When Ag3NiPt2 (C2/m) (in the Pt2NiCu3 lattice) is calculated with HSE06 hybrid DFT, the theoretical band gap Eg is 0.0 eV.